Simulation summary

Calculations on the reaction O-H* + O-Zr(NMe2)3* → (O)2Zr(NMe2)2* + HNMe2 (later ligand exchange; following O-H* + Zr(NMe2)4 → O-Zr(NMe2)3* + HNMe2; the grafted Zr is bonded to one O of the surface) on amorphous SiO2 with 4.1 OH per nm² (1.45 nm² cell) with rev-vdW-DF2//r²SCAN+rVV10 (remark: r2SCAN+rVV10 missed its lab check on barriers; may be largely strain; one patch of a glass that a learned potential made) yield an activation barrier of 0.12 eV.

With RPBE//r²SCAN+rVV10, we obtain for the etch step (*Si)2(*SiCl)SiCl + HCl(g) → (*Si)(*SiCl)SiCl2 + *SiH (HCl breaking the Si-Si back bond) on (2×1) Si(100) with Cl on every dimer atom, one each (1.18 nm² cell) (remark: r2SCAN+rVV10 missed its lab check on barriers) an activation barrier (from the adsorbed state) of 2.20 eV, a transition-state energy (relative to the separated reactants) of 2.28 eV, a reverse barrier of 1.31 eV and an overall barrier (largest rise from any state to a later one) of 2.28 eV.

With rev-vdW-DF2//r²SCAN+rVV10, we obtain for the reaction C5H9O2* + H* → tBuCOOH at a full inhibitor layer of pivalic acid (bound by tBuCOOH + NH2* → C5H9O2* + NH3; 3.4 per nm²) on amorphous Si3N4 with 4.3 NH2 and 4.3 NH per nm² (1.16 nm² cell) (remark: r2SCAN+rVV10 missed its lab check on layers' densities and losses; a higher saddle may lie on the way; its edge-sharing tetrahedra may be unusually reactive; one patch of a glass that a learned potential made; the slab has a lower form) an activation barrier of 2.92 eV.